Computed values

formula	space group	theory	result
Rh6In2Sn3B2	P-62m	r2SCAN	interband ε2 (3 eV) 13; interband ε2 (5 eV) 9.9
LaRhP	I41md, #109	r2SCAN	colour CIELAB (L*) 77; colour CIELAB (a*) 0.00; colour CIELAB (b*) 7; colour CIELAB (C*) 7
YPdF6	P-1, #2	r2SCAN	electron mass (at 5° from c) 7.0 m_e; electron mass (at 5° from b) 11 m_e
Ti2NiPtGa2	P-6m2, #187	r2SCAN	states at the Fermi level 0.48 per eV per atom
Sr2Ir3In5	Cmc21, #36	r2SCAN	plasma frequency 3.03 eV; rms Fermi velocity 4.13 ×10⁵ m/s; resistivity times mean free path 23.0 ×10⁻¹⁶ Ω m²; lowest plasma frequency 1.70 eV; highest plasma frequency 4.07 eV; resistivity times mean free path along best axis 12.8 ×10⁻¹⁶ Ω m²
YHf5	P-62m, #189	r2SCAN	interband ε2 (0.5 eV) 33; interband ε2 (0.75 eV) 35; interband ε2 (1 eV) 43; interband ε2 (1.25 eV) 33; interband ε2 (1.5 eV) 26; interband ε2 (2 eV) 25
BaMg3In3	Pmmn	r2SCAN	shear modulus 25.3 GPa; Young's modulus 62.5 GPa; Poisson ratio 0.23; density 4.81 g/cm³; hydrostatic bulk modulus 38.5 GPa; universal anisotropy index 0.46
ScAl2	P63/mmc	r2SCAN	reflectance (450 nm) 54 %; reflectance (550 nm) 62 %; reflectance (633 nm) 62 %; reflectance (650 nm) 61 %
Y2ZnInAl	P21/m, #11	r2SCAN	mean Bader charge (Y) 1.49 e; mean Bader charge (Zn) -1.31 e; mean Bader charge (In) -1.77 e; mean Bader charge (Al) 0.09 e
half-Heusler YAuSn	F-43m	HSE06	calculated band gap 0.19 eV
Ba6Sn2N	P21/c, #14	r2SCAN	bulk over shear modulus 1.29; longitudinal sound speed 2.78 km/s; transverse sound speed 1.72 km/s; mean sound speed 1.89 km/s; Debye temperature 165 K; minimum lattice thermal conductivity 0.30 W/(m K)
Ni2RhGe	Fmmm, #69	r2SCAN	states at the Fermi level per eV per atom of its element (Ni 3d) 0.63; states at the Fermi level per eV per atom of its element (Rh 4d) 0.56; states at the Fermi level per eV per atom of its element (Ge 4s) 0.052; states at the Fermi level per eV per atom of its element (Ge 4p) 0.085